First-principles data

- Na at the Σ5 (210)/[001] symmetric tilt GB in body-centred cubic Mo, most stable site, one solute atom per 0.89 nm²: DFT-r2SCAN r_min(Na–Mo) measured from the solute 2.88 Å, Na solute charge from Bader analysis 0.73 e, V_Vor(Na solute) 19.5 Å³